Calculations on an O atom (neighbours Zn at 1.86 Å (which has 2 O), Zn at 1.94 Å (4 O), In at 2.06 Å (5 O); 3.39 Å from the defect) at an O vacancy holding one H (charge -1; as H on metal; the missing O was bonded to 1 In and 3 Zn; nearest metals Zn at 1.7 Å, Zn at 1.9 Å, Zn at 2.0 Å, In at 2.4 Å and Zn at 3.6 Å) in amorphous In-Ga-Zn oxide (In:Ga:Zn = 1:1:4) with HSE06 ΔSCF on r²SCAN geometries (remark: not checked against measurements; a learned potential made the glass; it may ionize in a larger cell; metals trap two of the electrons, and in HSE06 such forms are almost never as stable as charge +1; includes a lasting rearrangement of the glass; without the cell's charged background, about 0.2 eV higher per unit of positive charge) yield a core-level O 1s binding-energy shift (relative to its element's mean in the defect-free film) of -0.89 eV.
With r²SCAN+rVV10//rev-vdW-DF2, we obtain for the reaction Co(acac)3* → Co(CH3C(O)CHC(CH2)O)(acac)2* + H* on Co/Si-terminated CoSi(100) precovered with 2.6 CH3 per nm² (1.56 nm² cell, acac: acetylacetonate) (remark: the same calculation in rev-vdW-DF2 missed its lab check on clean surfaces' barriers; any barrier to entering the layer is left out; the slab's lower magnetic state isn't used) an energy of the transition state relative to the gas-phase reactant of -1.60 eV.
With r²SCAN+rVV10, we obtain for the reaction Te-O + H2O → Te-OH + H-O of one molecule with one Te-O bond in TeO2 glass (at one 2.11 Å bond picked for a low transition state, with the attacked Te bonded to 4 O, and the leaving O to 2 Te at an angle of 125° to the bond, at the transition state) (remark: a learned potential made the glass; other bonds change too) an imaginary wavenumber with the rest of the glass held still of 362 cm-1, a distance from the attacked Te to the leaving O of 3.27 Å, a distance from the attacked Te to the molecule's O of 2.31 Å, a distance from the molecule's O to the transferred H of 1.31 Å and a distance from the leaving O to the transferred H of 1.13 Å.
Calculations on an O atom (bonded to 3 Hf at 2.03 to 2.14 Å; 2.8 Å from the defect's centre; 7.2 Å into the amorphous HfO2 from the interface) at an O vacancy (charge 0; 6.6 Å into the amorphous HfO2 from the interface) in a stack of HfO2 layer on the (001) surface of silicon with r²SCAN ΔSCF on HSE06 geometries (remark: atoms' shifts narrowly missed their lab check; one small model of the interface) yield a core-level O 1s binding-energy shift (relative to the mean line inside the amorphous HfO2 without the defect) of -0.29 eV.
Calculations on the recoil ejection of AlO from the surface of initially bare Al(110), then modified (added O: 1.1 per nm²) (kick along the outward normal to the group AlO as a whole with ligands that it shared with its neighbours, which has 6 Al-Al and 2 O-Al bonds to the surface and whose Al lies 0.43 Å below the highest atom, 0.90 nm² cell at 0 K, one trajectory after a recoil of 6.105 eV) with r²SCAN molecular dynamics yield a gain in potential energy (at 9.97 fs) of 0.76 eV, a gain in potential energy (at 20.9 fs) of 1.67 eV, a gain in potential energy (at 34.32 fs) of 1.83 eV, a gain in potential energy (at 50.14 fs) of 1.93 eV, a gain in potential energy (at 64.28 fs) of 2.02 eV and a gain in potential energy (at 80.74 fs) of 2.71 eV.
With B3LYP-D4/C-PCM with 12 explicit outer waters, we obtain for aqueous [Ce(C2H6O7P2)(OH)(H2O)5]⁺ (dodecahedral, singlet, ligand bound by 2 phosphoryl O, protonated at alcohol O and phosphoryl O ×2; ligand, in any protonation state: 1-hydroxyethane-1,1-diphosphonate) a mean bond length from Ce to the ligand's phosphoryl O of 2.360 Å, a mean bond length from Ce to hydroxide of 2.077 Å, a mean bond length from Ce to water of 2.511 Å, a number of hydrogen bonds donated to the outer waters of 11 and a number of hydrogen bonds accepted from the outer waters of 6.
Calculations on the gas-phase addition Mo((CH3)3CN)2(N(CH3)2)2 + SiH4 → Mo((CH3)3CNH)((CH3)3CN)(N(CH3)2)2(SiH3) with ωB97X-D3(BJ) yield an activation entropy at 298 K and 1 bar (from separated reactants, singlet path) of -159.4 J/(mol K) and a zero-point contribution to the activation enthalpy (from separated reactants, singlet path) of 5.2 kJ/mol.
Calculations on the gas-phase formation of SiBrCl3 and H2 from SiHCl3 and HBr by protonolysis with PW6B95-D3(BJ)//ωB97X-D3(BJ) (remark: the same calculation in ωB97M-V missed its lab check on activation energies) yield an activation enthalpy at 298 K (from separated reactants, singlet path) of 166.6 kJ/mol.
With HSE06 ΔSCF on r²SCAN+rVV10 geometries, we obtain for a surface Zr atom (bonded to 6 O, and to Cl of the adsorbate; 1.6 Å below the adsorbate-free surface's top heavy atom; one of 2 alike) beside the adsorbed product of the step O-H* + BCl3 → O-BCl2* + HCl on hydroxylated m-ZrO2(-111) slab with 4.5 bridge-bonded OH per nm² of surface (coverage 0.75 per nm²) (remark: its lab check passed, but had no case like this; its calibration, in a metal, may not carry over; the product may have lower forms; less sure for a transition metal in a compound) a core-level Zr 3d5/2 binding energy (from the vacuum level of the adsorbate-free surface, calibrated to one measured line) of 186.20 eV.
With HSE06-D3(BJ)//r²SCAN+rVV10, we obtain for the reaction O-VCl3* + H2O → O-VCl2(OH)* + HCl (co-reactant's ligand exchange; following O-H* + VCl4 → O-VCl3* + HCl; the grafted V is bonded to one O and one OH of the surface) on OH-terminated α-cristobalite SiO2(101), 4.9 single SiOH/nm² (1.63 nm² cell) (remark: r2SCAN+rVV10 missed its lab check on barriers) an activation barrier (from the adsorbed state) of 0.79 eV, a transition-state energy (relative to the separated reactants) of -0.25 eV, a reverse barrier (from the adsorbed products) of 0.16 eV and an overall barrier (largest rise from any state to a later one, desorption included) of 1.13 eV.
With RPBE//rev-vdW-DF2, we obtain for CH3C(CH)(CH2)NH2(ads) on Pt(111) (remark: the same calculation in rev-vdW-DF2 missed its lab check) a formation energy (against CH4(g), NH3(g) and H2(g)) of 4.80 eV.
Calculations on Co_Al substitutional defect at the Σ3 (112)/[1-10] symmetric tilt GB in L1₂ Al3Sc (0.61 solute atoms per nm²) with LDA + Landauer transport (remark: the same calculation in r2SCAN missed its lab check on pure metals' clean boundaries; what a magnetic solute adds depends strongly on the functional; the functionals differ on the solute's moment; may not be converged; its magnetic state is unsure) yield a specific resistance added to the clean boundary's of 0.21 fΩ m², a specific resistance of 1.94 fΩ m², a mean electron reflection probability of 52.2 % and a Landauer conductance per area of 0.2690 ×10¹⁵ S/m².
With r²SCAN+rVV10, we obtain for the reaction O-H* + O-Mg(OH)* → (O)2Mg* + H2O (condensation; following O-H* + MgCp2 → O-Mg(C5H5)* + CpH and then O-Mg(C5H5)* + H2O → O-Mg(OH)* + CpH; the grafted Mg is bonded to one O and two OH of the surface) on hydroxylated α-Al2O3(0001), with 15.3 bridging OH per nm² (1.37 nm² cell) a highest occupied level of the slab (after the step, with any gaseous product gone, relative to vacuum) of -5.29 eV, a lowest unoccupied level of the slab (after the step, with any gaseous product gone, relative to vacuum) of -0.69 eV and a change in the cell's outward dipole (after the step, with any gaseous product gone, from the surface before the step) of 0.37 e Å.
Calculations on a Si atom (bonded to 1 H at 1.49 Å and 3 Si at 2.27 to 2.36 Å; bonded to the added H; 2.0 Å into the Si from the interface) at a Si vacancy with added 2 H (charge +2; 2.9 Å into the Si from the interface) in a stack of SiO2 film on the Si(001) substrate in model 3 with HSE06 ΔSCF (remark: atoms' shifts narrowly missed their lab check; one small model of the interface; atoms move off their sites; the frozen core made Si's shifts 12% too large in test molecules) yield a core-level Si 2p binding-energy shift (relative to the same atom without the defect) of 0.18 eV.
With PBEsol ΔSCF on r²SCAN+rVV10 geometries, we obtain for a surface In atom (bonded to 3 As, and to C of the adsorbate; 0.1 Å below the adsorbate-free surface's top heavy atom) beside the adsorbed product of the step AlMe3 → AlMe2* + Me* on clean InAs(110) surface (coverage 0.64 per nm²) (remark: its lab check passed, but had no case like this; the product may have lower forms) a core-level In 3d5/2 binding-energy shift (relative to the substrate's own line) of -0.23 eV.
With r²SCAN, we obtain for cleavage on the (101) plane of monoclinic hafnia (P2_1/c) (baddeleyite structure, axes a < b < c, β = 100°, cut between atomic planes 1.10 Å apart, with O outermost on both sides) a traction (at a rigid opening of 0.15 Å) of 22.9 GPa, a traction (at a rigid opening of 0.3 Å) of 34.2 GPa, a traction (at a rigid opening of 0.45 Å) of 38.2 GPa, a traction (at a rigid opening of 0.51 Å) of 38.4 GPa, a traction (at a rigid opening of 0.6 Å) of 37.9 GPa and a traction (at a rigid opening of 0.8 Å) of 34.2 GPa.
Calculations on the reaction La-O + HBr → La-Br + H-O of one molecule with one La-O bond in amorphous LaAlO3 (at one 2.79 Å bond picked for a low transition state, with the attacked La bonded to 6 O, and the leaving O to 4 La at angles of 87°, 127° and 130° to the bond) with r²SCAN+rVV10 (remark: a learned potential made the glass; the molecule falls apart with no barrier; the attacked bond doesn't fully break) yield a theoretical gap of the cell at Γ (in the product) of 4.19 eV.
With ωB97X-D3(BJ), we obtain for the gas-phase protonolysis TS for WBr2F3 + HF → WBrF4 + HBr (doublet path) a H-Br distance (forming bond) of 1.60 Å and a H-Br Mayer bond order (forming bond) of 0.64.
Calculations on the gas-phase protonolysis TS for AlFI2 + HI → AlI3 + HF (singlet path) with ωB97X-D3(BJ) yield a H-F distance (forming bond) of 1.29 Å and a H-F Mayer bond order (forming bond) of 0.28.
With r²SCAN, we obtain for the 11 O atoms (those within 4 Å of the defect) at an O vacancy holding one H (charge +1; as H on metal; the missing O was bonded to 3 Zn; nearest metals Zn at 1.7 Å, Zn at 1.8 Å, Zn at 2.7 Å, Zn at 2.9 Å and Zn at 3.2 Å) in indium zinc oxide (amorphous, 1 In per 2 Zn) (remark: not checked against measurements; a learned potential made the glass; without the cell's charged background, about 0.2 eV higher per unit of positive charge) a mean initial-state O 1s binding-energy shift (relative to the same atoms without the defect) of -0.07 eV.
With r²SCAN+rVV10, we obtain for the reaction Ge-Se + CH3OH → Ge-OCH3 + H-Se of one molecule with one Ge-Se bond in GeSe glass (at one 2.58 Å bond picked as typical, with the attacked Ge bonded to 2 Se and 1 Ge, and the leaving Se to 3 Ge at angles of 92° and 93° to the bond, in the product) (remark: a learned potential made the glass; other bonds change too) a Bader charge of the attacked Ge of 0.90 e, a Bader charge of the leaving Se of -0.29 e, a Bader charge of the molecule's O of -1.20 e and a Bader charge of the transferred H of 0.01 e.
Calculations on Pd in place of one Si atom 2.5 Å below the Si-terminated tetragonal WSi2(112) surface with RPBE on rescaled rev-vdW-DF2 geometries (remark: the same calculation in rev-vdW-DF2 missed its lab check on pure metals) yield a substitution energy (Pd taken from solid Pd, Si returned to solid Si) of 1.59 eV and a segregation energy (from the like site 4.4 Å deep, negative if this site is favored) of -0.38 eV.
With r²SCAN, we obtain for a Ga atom (bonded to 4 O at 1.82 to 1.90 Å) in a-In–Ga–Zn–O with cation ratio In:Ga:Zn = 1:1:2 (defect-free, quenched sample 7) (remark: such values missed their lab check; a learned potential made the glass; the sign means little, as η is near 1) a quadrupole coupling C_Q of ⁷¹Ga of -10.6 MHz and a field-gradient asymmetry η of 0.99.
Calculations on a vacancy–C defect pair (V_Ge–C_Ge) in diamond-cubic germanium (Fd-3m) (at the measured lattice, charge -3, spin 1/2, about Cs symmetry, nucleus: Ge with 3 Ge at 2.50 to 2.51 Å, 4.12 Å from the atom with the most spin, mean of 2 alike) with HSE yield a net spin on the atom (in its Voronoi cell) of 0.007 electrons, a net s spin on the atom (in its PAW sphere) of 0.002 electrons and a net p spin on the atom (in its PAW sphere) of 0.003 electrons.
With HSE, we obtain for Se on O's site in bixbyite In2O3 (Ia-3) (net spin 1 μB at charge +3 and 0 μB at charge +2, in a metastable form at charge +2) (remark: it has rearranged away from the named sites; one charge is never the lowest (negative U); from an extrapolated curve; such barriers missed their lab check, and real ones can be far lower) a classical capture barrier from the configuration-coordinate curves (electron capture at charge +3) of 0.01 eV.
With rev-vdW-DF2//r²SCAN+rVV10, we obtain for Sn(NMe2)4 adsorbed on Si(111), with one Cl on each top Si atom (coverage 0.87 per nm², intact) (remark: not checked against measurements) an adsorption energy (negative if bound) of -0.55 eV.
Calculations on an H atom (neighbours Zn at 1.74 Å (which has 3 O), In at 2.00 Å (5 O); nearest O at 2.67 and 2.87 Å) at an O vacancy holding one H (charge +1; as H on metal; the missing O was bonded to 2 In and 1 Zn; nearest metals Zn at 2.0 Å, In at 2.1 Å, In at 2.5 Å, Zn at 2.8 Å and Zn at 3.2 Å) in amorphous In-Zn oxide (In:Zn = 1:5) with LAK on r²SCAN geometries (remark: such values missed their lab check, which had only other elements; a learned potential made the glass) yield a quadrupole coupling C_Q of ²H of 0.056 MHz and a field-gradient asymmetry η of 0.17.
With HSE, we obtain for an O atom (bonded to 4 Al at 1.86 to 1.95 Å; 5.0 Å from the defect's centre; 5.2 Å into the amorphous Al2O3 from the interface) at an O vacancy (charge +2; 1.9 Å into the amorphous Al2O3 from the interface) in a stack of In2O3(001) (bixbyite, Ia-3) with an amorphous Al2O3 overlayer (remark: one small model of the interface; includes a wider rearrangement of the stack) an intrinsic-atomic-orbital (IAO) charge of O (ground state) of -0.87 e.
With optB88-vdW//rev-vdW-DF2, we obtain for MoO2F2* → MoO2F* + F* on Mo(110) already carrying 10.7 × 10¹⁴ Si adatoms/cm² (1.12 nm² cell) (remark: the same calculation in rev-vdW-DF2 missed its lab check on clean surfaces' barriers; no saddle, as the path falls straight to the products) an energy of the proposed path's top relative to the gas-phase reactant of -2.18 eV.
Calculations on strontium and tin co-doped zinc blende AlN, 12.5 at.% Sr and 12.5 at.% Sn on the cation sublattice (stress-free, one quasi-random Al36Sr6Sn6N48 cell) with r²SCAN+rVV10 (remark: the same calculation in HSE06 missed its lab check) yield a theoretical band gap (counting any defect levels) of 1.51 eV.
With PBE0-D3(BJ)/SMD//B3LYP-D4, we obtain for the Si–Si bond of the Si cluster SiH(SiH3)F–SiH3 oxidized by aqueous H2O2 in the presence of F⁻ (3 further explicit waters, etchant at 1 mol/L, its parts already together, multistep oxidation) (remark: this method missed its lab check) a Gibbs energy barrier at 25 °C (largest rise from the reactants or any minimum reached first, even off the path) of 39.5 kJ/mol and a log10 of the Eyring rate per bond in s⁻¹ (25 °C, 1 mol/L of preassociated etchant) of 5.9.
Calculations on the reaction H2O(g) → OH* + H* (dissociative adsorption; OH goes to the Ga atom and H to the As atom) at a threefold atom at the trench's edge and the dimer atom that it bears (bare Ga and bare As) on bare GaAs(001)-β2(2×4) (2.55 nm² cell) with RPBE//r²SCAN+rVV10 (remark: r2SCAN+rVV10 missed its lab check on barriers) yield an activation barrier (from the adsorbed state) of 1.18 eV, a transition-state energy (relative to the separated reactants) of 0.90 eV and a reverse barrier of 0.98 eV.